Computed values

r2SCAN meta-GGA predicts that Ni solute at the Σ5 (310)[001] STGB in bcc Mo (1.27 solutes per nm² of boundary) (remark: this method missed its lab check) has an impurity segregation energy at its preferred segregation site, relative to its preferred site in bulk molybdenum (negative if bound) of -0.75 eV.